Computed values

reaction Ru(tmm)(CO)3(g) + 11 O3(g) → Ru(s) + 4 CO2(g) + 3 CO(g) + 11 O2(g) + 3 H2O(g), tmm: trimethylenemethane by ωB97M-V with measured sublimation enthalpies (remark: this method missed its lab check) => reaction enthalpy ΔH at T = 298 K -44.05 eV
reaction 4 MoOCl3(g) → Mo(s) + 3 MoCl4(g) + 2 O2(g) by CCSD(T) with measured sublimation enthalpies => reaction enthalpy ΔH at T = 298 K 9.23 eV
reaction Mo(CO)6(g) + Si2Cl6(g) + 3 H2(g) → MoSi2(s) + 6 CO(g) + 6 HCl(g) by ωB97M-V with measured sublimation enthalpies and rev-vdW-DF2's formation energy of the solid (remark: this method missed its lab check) => reaction enthalpy ΔH at T = 298 K 5.12 eV
reaction Ru(EtCp)2(g) + SiCl4(g) + H2(g) → RuSi(s) + 2 cyclo[C(CHCH3)CHCHCHCH](g) + 4 HCl(g) by CCSD(T) with measured sublimation enthalpies and rev-vdW-DF2's formation energy of the solid => reaction enthalpy ΔH at T = 298 K 4.43 eV
the reaction Co(acac)3(g) + Al(CH3)3(g) → CoAl(s) + 4 CH3CCH(g) + 6 CO(g) + 7 H2(g), acac: acetylacetonate by ωB97M(2) with measured sublimation enthalpies and rev-vdW-DF2's formation energy of the solid (remark: the same calculation in ωB97M-V missed its lab check) => reaction enthalpy ΔH at T = 298 K 13.24 eV
the reaction Rh(hfac)(CO)2(g) + 1/2 Al(CH3)3(g) → Rh(s) + 1/2 Al(hfac)(CH3)2(g) + 1/2 Hhfac(g) + 1/4 C2H4(g) + 2 CO(g), Hhfac: hexafluoroacetylacetone (enol), hfac: hexafluoroacetylacetonate by ωB97M-V with measured sublimation enthalpies (remark: this method missed its lab check) => reaction enthalpy ΔH at T = 298 K -0.68 eV
reaction 2 RuCp2(g) + 3 SiHCl3(g) + 13 H2(g) → Ru2Si3(s) + 10 C2H4(g) + 9 HCl(g) by CCSD(T) with measured sublimation enthalpies and rev-vdW-DF2's formation energy of the solid => reaction enthalpy ΔH at T = 298 K 3.99 eV
the reaction Ru(tmm)(CO)3(g) + 6 Al(CH3)3(g) → RuAl6(s) + CH3CCH(g) + 1/2 C2H2(g) + 3 CO(g) + 1/2 H2(g) + 18 CH3(g), tmm: trimethylenemethane by ωB97M(2) with measured sublimation enthalpies and rev-vdW-DF2's formation energy of the solid (remark: the same calculation in ωB97M-V missed its lab check) => reaction enthalpy ΔH at T = 298 K 33.70 eV
reaction WO2Cl2(g) + 5 SiH3CH3(g) → WSi2(s) + SiCl2(g) + 2 SiO(g) + 15/2 H2(g) + 5 CH3(g) by ωB97M-V with measured sublimation enthalpies and rev-vdW-DF2's formation energy of the solid (remark: this method missed its lab check) => reaction enthalpy ΔH at T = 298 K 11.62 eV
the reaction 2 Ni(CH2CHCH2)Cp(g) + 4 SiHCl3(g) → Ni2Si(s) + 3 SiCl4(g) + 2 CpH(g) + 2 CH3CHCH2(g) by CCSD(T) with measured sublimation enthalpies and rev-vdW-DF2's formation energy of the solid => reaction enthalpy ΔH at T = 298 K -2.73 eV
reaction RuH2(PF3)4(g) + Al(CH3)3(g) → RuAl(s) + 4 PF3(g) + 1/2 C2H6(g) + 2 CH4(g) by ωB97M-V with measured sublimation enthalpies and rev-vdW-DF2's formation energy of the solid (remark: this method missed its lab check) => reaction enthalpy ΔH at T = 298 K -0.65 eV
reaction 9 Cu(dmap)2(g) + 22 Al(CH3)3(g) → Cu9Al4(s) + 18 Al(dmap)(CH3)2(g) + 30 CH3(g), dmap: 1-dimethylamino-2-propoxide by ωB97M-V with measured sublimation enthalpies and rev-vdW-DF2's formation energy of the solid (remark: this method missed its lab check) => reaction enthalpy ΔH at T = 298 K 6.44 eV
the reaction Ti(N(CH3)2)3Cp(g) + 15/4 [AlH(CH3)2]2(g) → TiAl(s) + 13/2 Al(CH3)3(g) + 3 HCN(g) + 7/2 CH4(g) by CCSD(T) with measured sublimation enthalpies and rev-vdW-DF2's formation energy of the solid => reaction enthalpy ΔH at T = 298 K 3.65 eV
reaction 4/3 Al(N(CH3)2)3(g) + 1/2 [RhCl(CO)2]2(g) → RhAl(s) + 1/3 AlCl3(g) + 4 CH3NCH2(g) + 2 CO(g) + 2 H2(g) by ωB97M(2) with measured sublimation enthalpies and rev-vdW-DF2's formation energy of the solid (remark: the same calculation in ωB97M-V missed its lab check) => reaction enthalpy ΔH at T = 298 K 3.54 eV
reaction Ti(CH3)2Cp2(g) + 2 SiCl4(g) + 8 H2(g) → TiSi2(s) + 6 C2H4(g) + 8 HCl(g) by ωB97M(2) with measured sublimation enthalpies and rev-vdW-DF2's formation energy of the solid (remark: the same calculation in ωB97M-V missed its lab check) => reaction enthalpy ΔH at T = 298 K 6.95 eV
reaction Ir(acac)3(g) + 9 NH3(g) → Ir(s) + 9 HCN(g) + 6 CO(g) + 39/2 H2(g), acac: acetylacetonate by ωB97M(2) with measured sublimation enthalpies (remark: the same calculation in ωB97M-V missed its lab check) => reaction enthalpy ΔH at T = 298 K 21.92 eV